* Ru(0001)-(2×2) with 0.25 ML of O in hcp sites, surface Ru atom (bonded to H, O and 9 Ru; 1.1 Å below the adsorbate-free surface's top heavy atom; one of 2 alike) beside reacted SiH3(NiPr2) (split into C6H14NSi (on O and Ru) and 3 × H (on Ru)), coverage 0.99 per nm²: RPBE ΔSCF on r2SCAN+rVV10 geometries (remark: its lab check passed, but had no case like this; other products may be lower) core-level Ru 3d5/2 binding energy (from the Fermi level, calibrated to one measured line) 279.99 eV, core-level Ru 3d5/2 binding-energy shift (relative to the substrate's own line) -0.01 eV